First-principles data

- Sn3Ge5 (Cm), Al substituting for Sn (site 3 of 3), 1 in 12: vdW-DF3-opt2 (remark: doubtful: it includes the strain energy of another functional's geometry) substitution energy -0.1 eV
- Mg1 Sb1 Zr1 (P4/nmm): DFT-HSE06 calculated band gap 0.0 eV
- Hf1 Zr2 (P6/mmm), (11-20) slab, 9.9-Å-thick slab: HSE12s+SOC work function 4.3 eV
- Li2Ga2S2TeSe (P1): DFT-HSE06 calculated band gap 3.3 eV
- ZrCu6Ga6 (C2/m), neutral Cu vacancy (site 1 of 2), 26-atom cell, from the pure elements: DFT-PBEsol defect formation energy 0.8 eV
- Be1 Se2 Zn1 (Pna2<sub>1</sub>), bismuth-for-selenium substitution (site 1 of 2), site fraction 1/16: DFT-PBEsol substitution energy 3.5 eV
- NbMnRuGa (F-43m): DFT-PBEsol density of states within about 0.4 eV of the Fermi level 0.833 states/eV per atom, spin polarisation near the Fermi level -63.79 %, largest spin moment on one atom 0.942 μB
- Au2 Bi1 In1 (Pm), neutral gold self-interstitial, pure-element reservoirs, 24-atom supercell: BEEF-vdW (remark: doubtful: it includes the strain energy of another functional's geometry) defect formation energy 1.4 eV
- Ca1 Mn1 Sb2 (P4/nmm), neutral missing antimony atom (8-fold site), pure-element reservoirs, 32-atom supercell: DFT-PBEsol (remark: not the ground state; doubtful: it relaxed to a cell whose proportions differ from the given one's by over 8%) defect formation energy 1.0 eV
- Hf1 S5 Se3 Sn3 (Pm), neutral missing selenium atom (next to 1 Hf and 2 Sn), pure-element reservoirs, 36-atom supercell: rVV10 defect formation energy 1.3 eV
- Ga7NP2As4 (P1), neutral Ga vacancy (site 5 of 7), 28-atom cell, from the pure elements: DFT-r2SCAN defect formation energy 4.3 eV
- Cs2LiFeCl6 (Fm-3m): PET-OMat-S (machine-learned potential) (remark: not the ground state) longitudinal speed of sound in a polycrystal 3.081 km/s, transverse speed of sound in a polycrystal 1.451 km/s, elastic Debye temperature 161.6 K
- Co1 Ni2 Ta1 (I-4m2), (100) slab, 5.4-Å-thick slab: DFT-r2SCAN surface energy 3.1 J/m²
- lithium hexafluorogermanate (Li<sub>2</sub>GeF<sub>6</sub>) (P4<sub>2</sub>/mnm), (001) slab, 8.8-Å-thick slab: HISS ionization potential 11.1 eV
- Al3 Mn1 (P4<sub>2</sub>/mnm): PBEsol+DMFT largest lasting moment of a d shell in the paramagnet 0.836 μB, largest instantaneous moment of a d shell 2.014 μB, mass enhancement of the quasiparticles 1.944
- Ag4 Al3 (R3), neutral missing silver atom (site 1 of 2), silver-rich, 28 atoms/cell: DFT-PBEsol defect formation energy 0.8 eV
- Sr2ScSbO6, (010) film, about 11 Å thick: DFT-r2SCAN electron affinity 3.5 eV
- ordered MoTeSe<sub>0.5</sub>S<sub>0.5</sub>, isolated sheet: DFT (LDA) (remark: doubtful) electron affinity 4.1 eV
- potassium hexafluoronickelate(IV) (K<sub>2</sub>NiF<sub>6</sub>) (Fm-3m), neutral missing fluorine atom, pure-element reservoirs, 36-atom supercell: r2SCAN+rVV10 defect formation energy 2.4 eV
- Au3 Cu2 (Immm), (001) slab, 7.5-Å-thick slab: DFT-r2SCAN density of states within about 0.2 eV of the Fermi level 0.279 states/eV per atom
- Cr7 Mo6 (R-3m), (10-11) slab, 4.1-Å-thick slab: DFT-PBEsol (remark: doubtful) net moment 0.3 μB per atom
- Mg7InSn2 (I4/mmm), (100) surface, 7.2 Å film: DFT-HSE06 (remark: doubtful: it includes the strain energy of another functional's geometry) surface energy 0.6 J/m²
- Bi1 Sb2 Te4 (R-3m), neutral antimony on the tellurium site (3-fold site), pure-element reservoirs, 28-atom supercell: rVV10 defect formation energy 0.0 eV
- Cr1 O8 Rb3 (I-42m): DFT-PBEsol largest spin moment on one atom 0.985 μB
- Al3 Cu1 Ge2 Mg3 (P31m): SG4 density of states within about 0.4 eV of the Fermi level 0.276 states/eV per atom
- protactinium dioxide (PaO<sub>2</sub>) (Fm-3m), (110) slab, 9.5-Å-thick slab: SevenNet-l3i5 (machine-learned potential) surface energy 1.1 J/m²
- Ni2 Y1 Zn4 (P4<sub>2</sub>/mnm): DFT-HSE06 density of states within about 0.4 eV of the Fermi level 0.295 states/eV per atom
- rock-salt scandium monosulfide (Fm-3m), bismuth-for-scandium substitution, site fraction 1/27: r2SCAN+D3(BJ)-ATM (remark: doubtful) substitution energy 5.4 eV
- FeCo5Ni2 (I4/mmm), (100) surface, 6.9 Å film: DFT-PBEsol work function 4.8 eV
- La4 Sr1 Te5 (I4/mmm), (100) slab, 4.5-Å-thick slab: DFT-r2SCAN mean distance to the nearest neighbour 3.118 Å, distance between the film's outermost nuclei 3.136 Å, shortest distance between two atoms 3.108 Å
- Bi1 Ca1 (P4/mmm): BEEF-vdW energy of formation -0.7 eV per atom
- lutetium(III) telluride (Lu<sub>2</sub>Te<sub>3</sub>) (R-3): DFT-HSE06 calculated smallest direct gap 1.965 eV